Computed values

* Ca3TlN (Pm-3m): r2SCAN volume 23.8 Å³ per atom
* tetragonal Mg<sub>3</sub>N<sub>2</sub> (I4/mmm, no. 139): r2SCAN volume 16.6 Å³ per atom
* rhombohedral Ba<sub>9</sub>Sc<sub>2</sub>Si<sub>6</sub>O<sub>24</sub> (R-3, no. 148): r2SCAN bulk modulus 90 GPa
* MgGa2HfN4 (I-42m): r2SCAN net magnetic moment 0.00 μB per atom
* tetragonal In<sub>2</sub>GeSe (I-42d, no. 122): r2SCAN formation energy -0.34 eV per atom
* Ba5Hg (C2/m): r2SCAN shear modulus 7 GPa, Young's modulus 16 GPa
* monoclinic K<sub>2</sub>AsS<sub>3</sub> (C2/m, no. 12): r2SCAN formation energy -0.94 eV per atom
* Pd3Se8 (R-3): r2SCAN bulk modulus 62 GPa
* rhombohedral Li<sub>4</sub>AgF<sub>5</sub> (R-3m, no. 166): r2SCAN net magnetic moment 0.00 μB per atom
* monoclinic SrAl<sub>2</sub>Se<sub>4</sub> (C2/c, no. 15): r2SCAN calculated least direct gap 3.23 eV
* Ta3Fe7NiPt (P3m1): r2SCAN density 12.55 g/cm³, energy above competing phases 55 meV/atom, cohesive energy 5.71 eV/atom, states at Fermi level 1.03 per eV per atom
* Pb3GeTe4 (Pm-3m), (310) surface: r2SCAN+rVV10 (remark: perhaps lowered by a distortion) surface energy 0.32 J/m²
* orthorhombic KScSiO<sub>4</sub> (Pnma, no. 62): DD-RSH-CAM calculated excess of the least direct gap over the band gap by DD-RSH-CAM 0.00 eV
* orthorhombic NiAuSn (Pnma, no. 62), (111) surface, spin polarisation off: r2SCAN surface energy 1.04 J/m²
* monoclinic Ti<sub>2</sub>FeRu<sub>3</sub>Rh<sub>2</sub>B<sub>2</sub> (P2/m, no. 10): r2SCAN volume 12.4 Å³ per atom
* monoclinic SrY<sub>2</sub>F<sub>8</sub> (C2/m, no. 12): r2SCAN volume 12.8 Å³ per atom
* orthorhombic CuCrO<sub>4</sub> (Cmcm, no. 63): r2SCAN+U+rVV10 largest atomic moment 0.73 μB, magnetisation 0.00 T, lead of parallel spins over the best other order -2 meV per magnetic atom
* orthorhombic ScGaTe<sub>3</sub> (Cmc2<sub>1</sub>, no. 36): HSE06 calculated least direct gap 0.91 eV
* CaMg2N2 (P-3m1): AFQMC on cohesion (against r2SCAN) correction by AFQMC to the cohesive energy -0.11 eV per atom
* triclinic SnV<sub>3</sub>O<sub>8</sub> (P1, no. 1): spin-polarised G0W0@HSE06 margin from the conduction edge up to the lowest empty d level by G0W0 from HSE06 0.00 eV
* rhombohedral Ti<sub>5</sub>Hg<sub>2</sub>C<sub>3</sub> (R-3m, no. 166): r2SCAN bulk modulus 152 GPa
* Ba2SrTeO6 (C2/m): r2SCAN calculated least direct gap 4.33 eV
* tetragonal Mg<sub>2</sub>HgZnSe<sub>4</sub> (I-42m, no. 121): r2SCAN+rVV10 bulk modulus 55 GPa
* hexagonal SrIr<sub>3</sub>Ge<sub>2</sub> (P6/mmm, no. 191): r2SCAN net magnetic moment 0.00 μB per atom
* antifluorite Li<sub>2</sub>Te (Fm-3m, no. 225): r2SCAN+rVV10 bulk modulus 28 GPa
* cubic HfMnFe<sub>4</sub> (F-43m, no. 216): PBEsol+DMFT at 600 K with a fixed double counting, paramagnetic paramagnet's gap by DMFT 0.0 eV, largest instantaneous local moment along one axis by DMFT 3.73 μB, lasting local moment by DMFT 3.57 μB
* monoclinic Cu<sub>2</sub>CrTe<sub>3</sub> (C2/m, no. 12): r2SCAN largest atomic moment 3.17 μB, magnetisation 0.00 T, size of the spin polarisation at Fermi level 0.00 %, lead of parallel spins over the best other order -15 meV per magnetic atom
* CaMg2Bi2 (P-3m1): HSE06 calculated band gap 1.13 eV
* tetragonal Ag<sub>2</sub>MgSnSe<sub>4</sub> (P-42m, no. 111): HSE06 calculated band gap 0.92 eV
* orthorhombic Co<sub>7</sub>Ge (Pmm2, no. 25): r2SCAN largest atomic moment 1.95 μB, magnetisation 1.58 T, size of the spin polarisation at Fermi level 55 %, lead of parallel spins over the best other order 111 meV per magnetic atom
* orthorhombic BaCaMgP<sub>2</sub> (Cmc2<sub>1</sub>, no. 36), (001) surface: r2SCAN+rVV10 (remark: may be polar) surface energy 0.82 J/m²
* triclinic Cr<sub>3</sub>Rh<sub>3</sub>S<sub>8</sub> (P-1, no. 2): r2SCAN largest atomic moment 2.93 μB, magnetisation 0.00 T, size of the spin polarisation at Fermi level 0.00 %, lead of parallel spins over the best other order -8 meV per magnetic atom